Calculated properties

Calculations on AsGePSn (#156) with r2SCAN+rVV10 yield an interband transition threshold of 0.82 eV, an α_s (opaque sample) of 48 %, a luminous transmittance of a 10 nm thick film of 16 %, a spectral width of the indefinite-permittivity range of 0.00 eV and an absorptive part ε_2 of the interband dielectric function averaged from 800 to 2500 nm of 9.3.
With r2SCAN, we obtain for Ge₇Hf₁₀ (#162) a first-neighbor distance r(Hf–Ge) of 2.59 Å and a d_NN(Hf–Hf) of 2.82 Å.